Computed values

Calculations on Pb3ZrTi2O9 in Cmm2 (+2.25% shear strain between [010] and [100]) with PBE yield an E_strain of 1.192 meV per atom and a shear stress σ_s of 1.196 GPa. With PBE, we obtain for monoclinic Cd₄Zn₂Se₃Te₃ in Cm (ε_[010] = -2.4%, uniaxial) an electron effective mass m* of 0.06 m0. With GFN1-xTB (tight binding), we obtain for trigonal Ge₅Si₂C in P3m1 (ε_[112̄0] = -1.5%, uniaxial) a cell volume per atom of 21.6 Å³/atom. Calculations on cubic NbP in Fm3̄m with MACE-MPA-0 (machine-learned potential) yield a cell volume per atom of 15.2 Å³/atom.